NaLiCrO4 (space group R-3), temperature: 300 by Boltzmann equation in PET-MAD, on a structure that the potential relaxed and DFT didn't -> MLIP-BTE average phonon linewidth normalized by frequency at room temperature 11.4 %
Cs3NaSiO4 (space group P212121), temperature: 300 by Boltzmann equation in PET-MAD, on a structure that the potential relaxed and DFT didn't -> MLIP-BTE average phonon linewidth normalized by frequency at room temperature 10.1 %
LiMg8Ag7Sb8 (space group I-4m2), temperature: 300 by Boltzmann equation in PET-MAD, on a structure that the potential relaxed and DFT didn't -> MLIP-BTE average phonon linewidth normalized by frequency at room temperature 8.6 %
CsNa2TaO4 (space group P63cm), temperature: 300 by Boltzmann equation in PET-MAD, on a structure that the potential relaxed and DFT didn't -> MLIP-BTE average phonon linewidth normalized by frequency at room temperature 20.7 %
Ag3HoS3 (space group R-3), temperature: 300 by Boltzmann equation in PET-OMat, on a structure that the potential relaxed and DFT didn't -> MLIP-BTE average phonon linewidth normalized by frequency at room temperature 46.7 %
Cs3NaPbO4 (space group P212121), temperature: 300 by Boltzmann equation in PET-MAD, on a structure that the potential relaxed and DFT didn't -> MLIP-BTE average phonon linewidth normalized by frequency at room temperature 8.3 %